DFT results

At the r2SCAN+rVV10 level, the etch step (*Ge)(*GeH)(*Si)Si(OH) + HF(g) + HF(g) → (*Ge)(*GeH)(*Si)SiF + HF(g) + H2O(g) (HF replacing OH, with a second HF as the proton's relay) on Si₀.₅Ge₀.₅(100) with an Si-OH and an Ge-H end to every dimer, on alternate sides of the row (at a site where one Si atom starts bonded to O at 1.66, Si at 2.37, Ge at 2.39, Ge at 2.46 Å, 1.22 nm² cell) (remark: one random arrangement of the alloy) shows a lower bound on the transition state's imaginary frequency of 268 cm-1.
According to r2SCAN+rVV10, the reaction SiH(NMe2)3 → SiH(NMe2)2* + NMe2* (dissociative adsorption) on bare alpha-quartz SiO₂ (0001) with bridging-oxygen (siloxane) termination (1.44 nm² cell) (remark: so low a frequency is only rough) has a lower bound on the transition state's imaginary frequency of 61 cm-1.
According to r2SCAN+rVV10, the reaction N-Zr(C5H5)(NMe2)2* + NH3 + NH3 → N-Zr(C5H5)(NH2)(NMe2)* + HNMe2 + NH3 (co-reactant's ligand exchange; following N-H* + ZrCp(NMe2)3 → N-Zr(C5H5)(NMe2)2* + HNMe2; the grafted Zr is bonded to one NH of the surface) on NH₂/NH-terminated β-Si₃N₄(0001) (6.0 and 6.0 nm⁻², respectively) (1.50 nm² cell) has a lower bound on the transition state's imaginary frequency of 550 cm-1.
At the r2SCAN+rVV10 level, the etch step PF3(g) → F (on 2 Ga) + PF2 (on 1 Ga and 1 O), with the surface's Ga-O parted (PF3 breaking its P-F bond) on uncovered (010) surface of beta-phase Ga₂O₃ (1.37 nm² cell) (remark: the saddle covers only a later part of the step; the surface is metastable, as it has a lower form; so low a frequency is only rough) shows a lower bound on the transition state's imaginary frequency of 141 cm-1.
At the r2SCAN+rVV10 level, the etch step Br2(g) → Br (on 1 As) + Br (on 1 In) (Br2 breaking its Br-Br bond) on clean InAs(110) surface (1.57 nm² cell) (remark: the saddle may be that of another motion; so low a frequency is only rough) shows a lower bound on the transition state's imaginary frequency of 37 cm-1.
According to r2SCAN+rVV10, the reaction Ti(NMe2)3* → Ti(NMe2)2* + NMe2* (further dissociation; following Ti(NMe2)4 → Ti(NMe2)3* + NMe2*; the grafted Ti is bonded to three O of the surface) on bare anatase TiO₂(101) (1.16 nm² cell) (remark: so low a frequency is only rough) has a lower bound on the transition state's imaginary frequency of 70 cm-1.
At the r2SCAN+rVV10 level, the reaction O-Zr(OtBu)3* + H2O → O-Zr(OH)(OtBu)2* + tBuOH (co-reactant's ligand exchange; following O-H* + Zr(OtBu)4 → O-Zr(OtBu)3* + tBuOH; the grafted Zr is bonded to two O of the surface) on hydroxylated ZrO₂(1̄11) of the monoclinic phase, with 4.5 bridging OH groups per nm² (1.33 nm² cell) (remark: so low a frequency is only rough) shows a lower bound on the transition state's imaginary frequency of 131 cm-1.
At the r2SCAN+rVV10 level, the reaction Si-H* + BCl3 → Si-Cl* + BHCl2 (ligand's swap with surface hydrogen) on Si(100)-(2×1), with one H on each dimer atom (1.18 nm² cell) (remark: so low a frequency is only rough) shows a lower bound on the transition state's imaginary frequency of 151 cm-1.
According to r2SCAN+rVV10, the etch step (*Ge)GeF3 → *GeF + GeF2(g) (GeF2 leaving) on H/Ge(111) at a coverage of one H on every top-layer Ge atom (1.25 nm² cell) (remark: so low a frequency is only rough) has a lower bound on the transition state's imaginary frequency of 141 cm-1.
According to r2SCAN+rVV10, the reaction O-AlMe(OiPr)* + H2O2 → O-Al(OMe)(OiPr)* + H2O (oxidant's insertion; following O-H* + AlMe2(OiPr) → O-AlMe(OiPr)* + CH4; the grafted Al is bonded to one O and one OH of the surface) on hydroxylated α-Al2O3(0001), with 15.3 bridging OH per nm² (1.37 nm² cell) has a lower bound on the transition state's imaginary frequency of 265 cm-1.